First-principles data

[r2SCAN+rVV10] bare Al(111) surface, reaction CoCp(CO)2 → Co(C5H5)(CO)* + CO* (dissociative adsorption), 1.10 nm² cell (remark: not checked against measurements): adsorption energy before reaction (negative if bound) = -1.32 eV, energy of reaction, from isolated reactants to product = -0.58 eV, best-site reaction energy, separated reactants to product (best of the sites found) = -0.70 eV
[DFT-PBEsol] Mn5/Mo(110), lowest form found, unreacted with the surface (remark: the same calculation in r2SCAN+rVV10 missed its lab check): Eb/n relative to isolated adatoms (positive = attractive) = 0.39 eV, adatom detachment energy (one atom, final state an isolated adatom) = 0.51 eV, average binding energy per atom of the supported cluster, free-atom reference (positive = bound) = 4.09 eV, energy to split into supported clusters of 3 and 2 atoms = 0.71 eV
[r2SCAN+rVV10] hydroxylated monoclinic ZrO2(001), with 7.5 bridging OH per nm², C atom (in C4H13HfN2O; bonded to 3 H and N; one of 4 alike) of the adsorbed product of the step O-Hf(NMe2)3* + H2O → O-Hf(NMe2)2(OH)* + HNMe2 (earlier: Hf(NMe2)4 binds at O-H and loses NMe2 as HNMe2), coverage 0.93 per nm² (remark: the product may have lower forms): C-H bond distance = 1.10 angstrom, C-N bond distance = 1.45 angstrom, height relative to the topmost heavy atom of the surface before adsorption = 3.8 angstrom
[DFT (r2SCAN)] tin in place of an zirconium atom in amorphous ZrB2, mean over sites (remark: not checked against measurements; a learned potential made the glass): E_sub (vs. bulk Sn and bulk Zr) = 3.58 eV
[HSE06 ΔSCF on r2SCAN geometries] amorphous Ga2O3 (a-Ga2O3), O atom (neighbours Ga at 1.85 Å (which has 4 O), Ga at 1.94 Å (5 O), Ga at 2.05 Å (5 O); 2.5 Å from the defect) at an O vacancy (charge +2; the missing O was bonded to 3 Ga; nearest metals Ga at 2.2 Å, Ga at 2.5 Å, Ga at 2.5 Å, Ga at 3.0 Å and Ga at 3.6 Å) (remark: not checked against measurements; a learned potential made the glass; without the cell's charged background, about 0.2 eV higher per unit of positive charge): core-electron binding energy shift ΔCEBE of O 1s from the O mean in the defect-free film = -0.66 eV
[ωB97X-D3(BJ)] abstraction Nb(CH3O)5(g) + NH2(g) → Nb(CH3O)4(HCHO)(g) + NH3(g): doublet TS entropy relative to isolated reactants (T = 298 K, p = 1 bar) = -167.5 J/(mol K), ΔZPVE from the separated reactants to the doublet TS = 3.8 kJ mol⁻¹
[LAK on r2SCAN geometries] amorphous indium gallium zinc oxide with an atomic ratio of In:Ga:Zn = 2:3:1, Ga atom (bonded to 4 O; 3.41 Å from the defect) at an O vacancy holding one H (charge +1; as H on metal; the missing O was bonded to 1 In and 2 Ga; nearest metals Ga at 1.8 Å, In at 2.2 Å, Ga at 2.5 Å, Ga at 3.4 Å and Ga at 3.8 Å) (remark: such values missed their lab check; a learned potential made the glass): ⁷¹Ga QCC (C_Q) = 7.7 MHz
[rev-vdW-DF2] Co(CH3NC(CH3)NCH2)(Me-amd) adsorbed on Co/Si-terminated CoSi2(110), Me-amd: N,N'-dimethylacetamidinate: smallest bond length between Co of the adsorbate and Si of the surface = 2.35 angstrom, nearest-neighbor distance from adsorbate Co to surface Co = 2.58 angstrom, smallest bond length between C of the adsorbate and Si of the surface = 1.95 angstrom, smallest bond length between N of the adsorbate and Si of the surface = 1.89 angstrom, smallest bond length between N of the adsorbate and Co of the surface = 2.00 angstrom, length of the longest Co-N bond within the adsorbed species = 2.04 angstrom